At the optPBE-vdW level, a neutral Cu interstitial in InAl7P5As3 (Cm) (32-atom cell, from the pure elements) (remark: doubtful: it includes the strain energy of another functional's geometry) shows a defect formation energy of 2.24 eV.
According to PET-OMat-S (machine-learned potential), a neutral Ag-on-Ga antisite in Ag2InGaTe4 (I-42m) (32-atom cell, from the pure elements) has a defect formation energy of 1.14 eV.
According to LDA, a neutral vacant Se site (site 3 of 4) in rhombohedral BeCd4SSe4 (R3m) (40-atom cell, from the pure elements) (remark: doubtful: it includes the strain energy of another functional's geometry) has a defect formation energy of 3.08 eV.
At the r2SCAN level, neutral Ge on the Si site in monoclinic ordered Ge0.8Si0.2 (C2/m) (30-atom cell, Si-rich) shows a defect formation energy of -0.03 eV.
At the vdW-DF-cx level, neutral S on the Sn site in triclinic PbSnS2 (P-1) (32-atom cell, from the pure elements) (remark: doubtful: it includes the strain energy of another functional's geometry) shows a defect formation energy of 2.23 eV.
According to r2SCAN+SOC, a neutral Hf-on-Zr antisite (site 1 of 2) in Hf3Zr2C3N2 (P1) (30-atom cell, from the pure elements) (remark: doubtful: it includes the strain energy of another functional's geometry) has a defect formation energy of -0.06 eV.
At the r2SCAN level, a neutral vacant Ni site (next to 4 Ga and 8 Ni) in tetragonal PtNi5Ga2 (I4/mmm) (32-atom cell, from the pure elements) shows a defect formation energy of 1.40 eV.
At the LDA level, a neutral vacant Pd site (site 3 of 5) in tetragonal NbPd14Ag (P4/mmm) (32-atom cell, from the pure elements) (remark: doubtful: it includes the strain energy of another functional's geometry) shows a defect formation energy of 1.96 eV.